Calculated properties

- Hg8S2Se3Te3 (space group Pm): GGA-PBE ⟨d_NN⟩ (Hg site, 4-fold coordination) 2.755 Å
- monoclinic ordered HgS0.25Se0.75 (space group Cm): DFT-LDA ⟨d_NN⟩ (Hg site, 4-fold coordination) 2.604 Å